Calculated properties

1. cubic Y2O3 (space group Ia-3), vacancy of Y next to interstitial H, charge -1, spin 1/2, on the Y site with 6 O at a mean 2.28 Å, about C1 symmetry, nucleus: Y with 6 O at 2.12 to 2.39 Å, 2.39 Å from the atom with the most spin: r²SCAN on HSE06 geometries (remark: this charge is never the stable one; the isotropic part lacks core polarization) isotropic ⁸⁹Y hyperfine coupling a 5.61 MHz, axial ⁸⁹Y hyperfine coupling b (A∥ = a + 2b) 0.29 MHz
2. a bilayer of α-In2Se3-type Ga2Te3 (fourfold side down) in AbBcA BaAcB stacking, sites lettered from the bottom, anions in capitals: rev-vdW-DF2 (remark: not checked against measurements; rough, as the gap is nearly or fully closed; a layer's own planes slip at some shifts, so it may keep its form only by symmetry) electrostatic potential step (vacuum above minus below) -838.6 mV, interlayer shear mode of rigid layers 11.5 cm-1, interlayer breathing mode of rigid layers 19.9 cm-1
3. Si on C's site near the interface of nitrided SiO2 on the polar faces of 4H-SiC, 3.8 Å into the 4H-SiC from interface 1, the Si face, (0001), of 4H-SiC against nitrided SiO2, at a site bonded to 4 Si: HISS (remark: one site in one model; one charge is only metastable; the same calculation in HSE06 missed its lab check) transition level above valence band of 4H-SiC (+2/+1) -0.26 eV
4. unmodified tantalum (110), ordered monolayer of the sulfonic acid C6H6O3S (R-SO3H → RSO3* + ½ H2, R = phenyl), Γ = 5.21 molecules nm⁻², 2/cell: rev-vdW-DF2 (remark: a packing with broken molecules is lower, so the layer may not last) mean number of bonds to the surface 3 per molecule, mean bond length from the molecule's O to the surface's Ta 2.31 Å
5. RuTi (space group No. 221), F_i, energetically preferred site, F with 2 Ru and 4 Ti neighbors, HF as the F source, H2 released: PBEsol on rescaled r²SCAN geometries (remark: not checked against measurements) solution energy (without zero-point energy) 3.75 eV, solution energy (with zero-point energy from r2SCAN) 3.70 eV
6. Co substituting for Ni at the Σ3 (111)[1-10] symmetric tilt grain boundary in CsCl-type NiAl, 7.04 solute atoms per nm²: r²SCAN + Landauer transport (remark: this method missed its lab check on pure metals' clean boundaries; what a magnetic solute adds depends strongly on the functional; the functionals differ on the solute's moment; may not be converged) specific resistance of one spin channel alone (spin up) 1.50 fΩ m², specific resistance of one spin channel alone (spin down) 3.76 fΩ m²
7. Al(CH3CH(CH2)CH3)2I adsorbed on Al/Cu-terminated η2-CuAl(001) (axes b < c < a): rev-vdW-DF2 Al-I bond length within the adsorbate 2.76 Å
8. reaction NiCp2(g) + 5 N2H4(g) → Ni(s) + 10 HCN(g) + 10 H2(g): optB88-vdW//rev-vdW-DF2 (remark: this method missed its lab check, putting depositions too far uphill) electronic reaction energy 8.69 eV, reaction free energy with each gas at 1 bar (200 °C) -3.55 eV, reaction free energy with each gas at 1 bar (300 °C) -5.51 eV, reaction free energy with each gas at 1 bar (400 °C) -7.51 eV
9. Si(100)-(2×1), with one NH2 and one H on each dimer, and every NH2 on the same side of the row, band of the symmetric N-H stretch of NH2 bonded to Si (2 modes per cell) at the reacting site after the step N-H* + HfCl4 → N-HfCl3* + HCl, 1.2 nm² cell: rev-vdW-DF2 (remark: not checked against measurements; the product may have lower forms) infrared intensity (per cell, field normal to the surface) 4.2 km/mol
10. surface-bound atomic phosphorus on rhodium (100), most favorable site, 1.7 P atoms nm⁻²: BEEF-vdW on rescaled rev-vdW-DF2 geometries (remark: the same calculation in rev-vdW-DF2 missed its lab check on pure metals) adsorption energy (P taken from gaseous PH3 minus 3/2 H2, negative if exothermic) -2.70 eV
11. V_As with 2 H added near the interface of Al2O3 on As-terminated GaAs(001), 0.7 Å into the GaAs from its upper (001) interface with Al2O3, arsenic-terminated (interface 1): HISS (remark: one site in one model; includes a wider rearrangement of the stack; the defect moves or rebonds away from this site; not checked against measurements) binding energy (positive if bound) relative to 2 free H atoms (charge -1 before and after) 5.68 eV, binding energy (positive if bound) relative to 2 free H atoms (Fermi level at mid-gap of GaAs) 5.68 eV, binding energy (positive if bound) relative to 2 free H atoms (Fermi level at the CBM of GaAs) 5.68 eV
12. 4H-silicon carbide (space group No. 186), Mg_Si–B_Si, both on k sites of Si, spin moment 2 μB in charge state +1 and 3 μB in charge state 0: HISS (remark: the spin is unsure; a lower electronic state was found; such values missed their lab check) relaxation energy (charge +1, from the geometry of charge 0) 0.68 eV, Huang Rhys factor (charge +1, from the geometry of charge 0) 12, effective phonon energy (charge +1, along the +1/0 configuration coordinate) 52 meV, relaxation energy (charge 0, from the geometry of charge +1) 2.45 eV, Huang Rhys factor (charge 0, from the geometry of charge +1) 34, effective phonon energy (charge 0, along the +1/0 configuration coordinate) 71 meV
13. Ga vacancy near the SiO2/GaN(1-100) interface, 1.5 Å into the GaN from interface 2, at a site bonded to 4 N, Fermi level at the VBM of GaN, against α-Ga: r²SCAN (remark: one site in one model; not converged with the cell's size; not checked against measurements) formation energy (charge -3) 11.51 eV
14. gaseous Te(tBu)Cl, name: (tert-butyl)chlorotellurium: G0W0@ωB97X-D3(BJ)//ωB97X-D3(BJ) binding energy of occupied level 1 (counted from the highest, with levels of like energy grouped) 8.0 eV
15. ordered Hf0.5Zr0.5O2 (space group No. 2), W_Hf, ordered alloy: DD-RSH-CAM distance from the W atom to its nearest neighbour, O (charge -3) 2.05 Å, displacement of the W atom from the lattice site (charge -3) 0.60 Å, distance from the W atom to its nearest neighbour, O (charge -4) 2.07 Å, displacement of the W atom from the lattice site (charge -4) 0.67 Å
16. migration of atomic fluorine out toward the Al-terminated (001) face of θ-phase CuAl2, 1.4 at./nm² of F, subsurface-to-surface migration between the most stable sites, starting depth up to 2.15 Å: rev-vdW-DF2 + harmonic transition-state theory (remark: not checked against measurements) log10 of the rate constant in s⁻¹ (200 °C) 5.2, log10 of the rate constant in s⁻¹ (300 °C) 6.6, log10 of the rate constant in s⁻¹ (400 °C) 7.6